Simulation summary

Calculations on an O atom (neighbours Ga at 1.89 Å (which has 3 O), Ga at 1.89 Å (4 O), Ga at 1.89 Å (3 O); 2.65 Å from the defect) at an O vacancy holding one H (charge 0; as H on metal; the missing O was bonded to 2 Ga and 1 Zn; nearest metals Zn at 1.9 Å, Ga at 2.0 Å, Ga at 2.5 Å, Ga at 2.7 Å and Ga at 3.2 Å) in amorphous Ga-Zn-O with Ga:Zn = 2:1 with HSE06 on r2SCAN geometries (remark: not checked against measurements; a learned potential made the glass; this form is never the stable one in HSE06) yield a ¹⁷O isotropic hfcc of -74.0 MHz, a principal ¹⁷O hyperfine coupling constant of smallest magnitude of -57.0 MHz, an oxygen-17 principal hyperfine parameter A of intermediate magnitude of -57.0 MHz and a principal ¹⁷O hyperfine coupling constant of largest magnitude of -108 MHz.
With ωB97M-V/SMD//B3LYP-D4 with no outer waters, we obtain for [VO₂(H₂PO₄)(OH)]⁻ in aqueous solution (tetrahedral, singlet, ligand bound by 1 phosphoryl O, protonated at phosphoryl O ×2; ligand, in any protonation state: phosphate) a Wiberg bond order from V to the ligand's phosphoryl O of 0.55, a lowest V–oxo Wiberg bond index of 1.69, a highest V–oxo Wiberg bond order of 1.76 and a V-OH bond order (Wiberg) of 0.84.
Calculations on a complex of an As substitutional and a N substitutional in carbon (C) (space group Fd3̄m) (charge 0, atom: C with 3 C at 1.47 to 1.58 Å and 1 As at 2.26 Å, 2.2 Å from the defect) with HSE06 ΔSCF on r2SCAN geometries (remark: such values missed their lab check) yield a C 1s binding energy shift with respect to the pristine bulk of -2.59 eV.
Calculations on gaseous YOCl (name: chlorooxoyttrium) with B2GP-PLYP-D3(BJ)//ωB97X-D3(BJ) (remark: not checked against measurements) yield an IE_v of 9.52 eV, an adiabatic IE of 9.00 eV, a VEA of 1.28 eV, an EA_ad of 1.40 eV and an anion vertical electron detachment energy (VEDE) of 1.42 eV.
Calculations on an O atom (bonded to 2 In, 1 Ga and 1 Zn; 3.39 Å from the defect) at an O vacancy (charge +2; the missing O was bonded to 2 In and 1 Ga; nearest metals Ga at 2.4 Å, In at 2.6 Å, Ga at 3.2 Å, In at 3.3 Å and Zn at 3.4 Å) in amorphous oxide with a metal composition of In:Ga:Zn = 3:1:2 with DFT (r2SCAN) (remark: not checked against measurements; a learned potential made the glass; without the cell's charged background, about 0.2 eV higher per unit of positive charge; with the core hole its sign may differ) yield an initial-state O 1s core-level binding energy shift relative to the O average in the defect-free film of 0.58 eV and a change in the atom's initial-state O 1s binding energy on introducing the defect of 0.08 eV.
Calculations on gaseous AlCl2(OH) (name: dichloro(hydroxo)aluminium) with ωB97M-V//ωB97X-D3(BJ) yield a Cl 3p character of the vertically ionized orbital of 92 %, an O 2p character of the vertically ionized orbital of 7 % and a hole-orbital RMS radius (vertical ionisation) of 2.1 Å.
Calculations on a complex of substitutional Al on the Hf site and substitutional Sn on the Hf site in monoclinic hafnium dioxide (space group P2₁/c) (q = -3) with DFT (r2SCAN) yield a q_Bader(O) for one atom 4.4 Å from the defect center of -1.34 e.
With r2SCAN+rVV10, we obtain for (benzene)(1,3-cyclohexadiene)ruthenium adsorbed on W(110), with half a layer of O in threefold hollows (2×1) (non-dissociative adsorption, θ = 0.88 nm⁻²) (remark: at best metastable, as a reacted form is lower in r2SCAN+rVV10) a surface deformation energy of 0.02 eV, an adsorbate deformation energy of 0.03 eV, an interaction energy of adsorbate and substrate frozen in their adsorbed geometries of -0.92 eV and a nonlocal vdW term of the adsorption energy of -0.68 eV.
Calculations on Cu_5 on clean rutile TiO₂(110) (best structure from the search, no reaction with the substrate) with DFT-PBEsol (remark: the same calculation in r2SCAN+rVV10 missed its lab check; depends on the slab's thickness) yield an average adatom–adatom binding energy per atom of the cluster, isolated-adatom reference (positive = attractive) of 0.67 eV, a ΔE for detaching one adatom to infinite separation on the surface of 1.53 eV, an energy per atom relative to the bulk metal of 1.26 eV, a per-atom atomisation energy of the adsorbed cluster into gas-phase atoms, leaving the clean slab of 2.81 eV and a splitting energy into 3-atom + 2-atom adsorbed clusters of 1.45 eV.
With transition-state theory on r2SCAN-D4//PBE0-D3(BJ), we obtain for the gas-phase reaction Te(iPr)2 + H2O → Te(iPr)(OH) + C3H8 (remark: not checked against measurements; the barrier from the reactants' complex may be much higher) a lg(k′/s⁻¹) at 200 °C and 100 Pa coreactant partial pressure, pseudo-first-order of -21.4, a lg(k′/s⁻¹) at 300 °C and 100 Pa coreactant partial pressure, pseudo-first-order of -17.1 and a lg(k′/s⁻¹) at 400 °C and 100 Pa coreactant partial pressure, pseudo-first-order of -14.2.
With harmonic transition-state theory on rev-vdW-DF2, we obtain for N₂(a) → 2 N(a) over Rh(111) predosed with F to 11.9 atoms/nm² (slab area 1.01 × 10⁻¹⁴ cm² per cell) (remark: this method missed its lab check on clean surfaces' barriers; the layer rearranges into a higher form than its reference, and a lower one may exist) a log10 of the rate constant of the forward reaction in s⁻¹ at 200 °C of -36.3, a log10 of the rate constant of the forward reaction in s⁻¹ at 300 °C of -27.9, a log10 of the rate constant of the forward reaction in s⁻¹ at 400 °C of -22.0, a log10(k_rev/s⁻¹) at 300 °C, per site at unit coverages of -16.0 and a log10 of the reactive sticking coefficient at 300 °C, neglecting site blocking by the layer of -39.5.
Calculations on an adlayer of atomic H on Ru(0001) (1.02 nm² cell) with r2SCAN+rVV10//rev-vdW-DF2 yield an average formation energy per adsorbate at a coverage of 1.0 nm⁻², relative to gas-phase H₂ of -0.73 eV, an average formation energy per adsorbate at a coverage of 3.9 nm⁻², relative to gas-phase H₂ of -0.73 eV, an average formation energy per adsorbate at a coverage of 7.9 nm⁻², relative to gas-phase H₂ of -0.69 eV, an average formation energy per adsorbate at a coverage of 9.8 nm⁻², relative to gas-phase H₂ of -0.69 eV, an average formation energy per adsorbate at a coverage of 11.8 nm⁻², relative to gas-phase H₂ of -0.68 eV and an average formation energy per adsorbate at a coverage of 13.8 nm⁻², relative to gas-phase H₂ of -0.67 eV.